* slab model of the tetragonal Hf0.5Zr0.5O2 (101) surface (P42/nmc, free-standing, 6 cation layers), indexed on a 3.6 × 3.6 × 5.2 Å cell, Hf and Zr in alternate planes, with 2 H2O taken up on each face, doped with 2 La for Hf and 1 O vacancy per 45 Å² cell, dopants in the outermost cation layer at the face with the higher vacuum level before doping: LDA on r²SCAN+rVV10 geometries (remark: not checked against measurements; includes a lasting rearrangement of the host) La doping energy ΔE with uptake of La2O3 (hexagonal) and release of HfO2 (monoclinic) -0.709 eV per La